Calculated properties

- PdAg2 (C2/m, no. 12): r2SCAN meta-GGA interband ε_2 averaged over 800–2500 nm 15
- L12 CrPd3 (Pm-3m, no. 221): r2SCAN meta-GGA reflectance trough wavelength 520 nm, reflectance at the dip 51 %